| crystal | space group | theory | result |
|---|---|---|---|
| Cs2NpO10S2 | #14 | r2SCAN | site moments (Np) 0.80 μB |
| ZnMgEuAs2 | #156 | r2SCAN | site moments (Eu) 6.84 μB |
| CrTi2F9 | C2 | r2SCAN+U | site moments (Cr) 2.38 μB; site moments (Ti) -0.70 μB |
| CoFeNb | #74 | r2SCAN | site moments (Nb) 0.19 μB; site moments (Fe) 2.68 μB; site moments (Co) 1.71 μB |